Computed values

| compound | space group | system | theory | result |
|---|---|---|---|---|
| Ru$_{2}$CoNi | Pmmm | (110) surface, 8.4 Å thick | GGA-PBEsol | surface energy 2.5 J/m2 |
| NaYF$_{4}$ | R$\bar{3}$m | - | vdW-DF | volume 15 Å³/atom |